Crystal & Space group & System & Functional & Conduction band minimum below the vacuum level [eV] \\
\hline
Al2CO & Ima2 & (010) surface, 7.8 Å film & HSE & 3.3 \\